Computed values

We ran CCSD(T)//ωB97X-D3(BJ) on the gas-phase dipolar dissociation e⁻ + LaCl3(OH2) → LaCl3⁻ + H2O⁺ + e⁻ (remark: not checked against measurements) and found that its thermodynamic threshold (T = 0 K) is 12.05 eV.